Crystal	Functional	Distance to the nearest Ag atom (at its lowest site) [Å]	Height above the clean surface's outermost atom (at its lowest site) [Å]	Bader charge (at its lowest site) [e]	Magnitude of its Hirshfeld spin moment (at its lowest site) [μB]	Energy in the hcp hollow less that in the fcc hollow [eV]
individual Mo adatom on Ag(111) at +1.5% (tensile) in-plane biaxial strain	r2SCAN+rVV10	2.83	2.21	0.36	4.67	0.010